Calculated properties

CuSbF5 (space group C2/c)
functional: r²SCAN+U+rVV10
calculated VBM–CBM gap: 2.9 eV

TiLi4Te3O12 (space group P2)
functional: HSE
calculated VBM–CBM gap: 3.2 eV

IrCs2S2 (space group Immm)
functional: HSE
calculated VBM–CBM gap: 0.0 eV

SnGa2Sr (space group Pnma)
functional: r²SCAN
calculated VBM–CBM gap: 0.0 eV